Q: What does r2SCAN give for a dilute Lu impurity in ordered W₀.₅Mo₀.₅ (Cmmm, #65)?
A: The ΔH_sol(Lu) is 1.00 eV, the dissolution energy of lutetium at saturation is 1.00 eV, the Lu impurity relaxation volume Ω_rel is 5.3 Å³ and the binding energy E_b of the Lu–vacancy pair is 0.45 eV.